| crystal | space group | system | functional | result | experimental value |
|---|---|---|---|---|---|
| RuRhAgAl | F-43m | - | PBE | a-axis length 6.182 Å; ρ_calc 9.524 g/cm^3; mean distance to the closest neighbouring atom 2.677 Å; shortest interatomic distance d_min 2.677 Å | - |
| TiO2 | P3121 | (10-11) surface, 7.8 Å film | LDA+U | electron affinity χ 4.32 eV | TiO2 (phase not stated): electron affinity 4.1 eV (from conduction band minimum versus vacuum) |
| CrMnB8 | C2/m | (100) surface, 8.1 Å film | PBE | surface formation energy 3.77 J m-2 | - |
| ScAlN2 | No. 12 | +1% biaxial strain in the (11-20) plane ({110} of the parent cubic lattice) | PBE | a-axis length 5.349 Å; b-axis lattice constant 3.043 Å; c lattice constant 5.300 Å | - |